Computed values

Within RPBE//rev-vdW-DF2, HfN(100) (Hf/N termination) with a cyclopentadienyl adlayer (surface cell area 1.54 nm²) (remark: not checked against measurements) is found to have a mean energy of formation per adsorbate from CH$_{4}$(g) and H$_{2}$(g) at 0.6 per nm² of 5.53 eV, a mean energy of formation per adsorbate from CH$_{4}$(g) and H$_{2}$(g) at 1.3 per nm² of 5.53 eV, a mean energy of formation per adsorbate from CH$_{4}$(g) and H$_{2}$(g) at 1.9 per nm² of 5.53 eV and a mean energy of formation per adsorbate from CH$_{4}$(g) and H$_{2}$(g) at 2.6 per nm² of 5.60 eV.

Within transition-state theory on ωB97M-V//r2SCAN+rVV10, bis(ethylcyclopentadienyl)ruthenium adsorbed on a full inhibitor layer of acetylacetone (enol) (bound by Hacac → C5H7O2* + H*; 0.7 per nm²) on OH-terminated amorphous SiO$_{2}$ (4.1 OH nm⁻²) (in-plane cell area 1.45 nm², pressure of the gas 10 Pa) (remark: not checked against measurements; one patch of a glass that a learned potential made; the slab has a lower form; with estimated vibrations) is found to have a base-10 logarithm of the equilibrium fractional coverage of the intact adsorbate at 250 °C, without reactions of -4.4.

A Be substitutional in c-Si (charge -1, spin 1/2, about C3v symmetry, nucleus: Si with 4 Si at 2.36 to 2.37 Å, 3.93 Å from the atom with the most spin, mean of 3 alike) was studied in DD-PBE0 on HSE06 geometries (remark: probably depends on the cell's size), where its net spin within the atom's Voronoi cell equals 0.024 electrons.

Within DD-r2SCAN, a native Hf interstitial in monoclinic HfO$_{2}$ [No. 14] (spin magnetic moments of 0 and 1 μB in charge states 0 and -1, respectively) (remark: a lower electronic state was found; the host also self-traps holes; such values missed their lab check) is found to have a spectral width of the emission at T = 0 K (h⁺ capture, initial q = -1) of 0.39 eV.

the CrF$_{4}$ + F channel of gas-phase CrF$_{5}$ dissociation was studied in r2SCAN-D4//ωB97X-D3(BJ) (remark: not checked against measurements), where its bond dissociation energy (BDE) at 0 K equals 2.01 eV.

the aqueous oxidation of the Si-H bond of Si(SiH3)3-H (a cluster model of silicon) by H2O2 with H3O⁺ (3 further explicit waters, etchant at 1 mol/L, its parts already together, one-step oxidation) was studied in ωB97M-V/SMD//B3LYP-D4 (remark: this method missed its lab check; probably too high, as this functional overestimates saddles with a long O-O bond), where its Gibbs free energy of activation ΔG‡ at 25 °C for the greatest climb from the reactants or any previously reached minimum equals 141.4 kJ mol⁻¹ and its lg(k/s⁻¹) per bond from Eyring theory at 25 °C and c(preassociated etchant) = 1 mol/L equals -12.0.

an isolated slab with 7 metal-atom layers built from bulk antipolar Pbca ZrO$_{2}$ in the (011) orientation (Miller indices referred to a 10.1 × 5.3 × 5.1 Å cell, clean surface) was studied in r2SCAN+rVV10 (remark: the same calculation in HSE06 missed its lab check; the k-mesh can miss a band edge), where its bulk-referenced ionization potential (average of the two surfaces) equals 6.87 eV.

Within PW6B95-D3(BJ)//ωB97X-D3(BJ), gas-phase ligand exchange between IrF$_{6}$ and SiH$_{2}$Cl$_{2}$ to form IrHF$_{5}$ and SiHCl$_{2}$F (remark: not checked against measurements; strong spin-orbit coupling is left out) is found to have a Δ$_{r}$H(298 K) of -154.2 kJ mol⁻¹.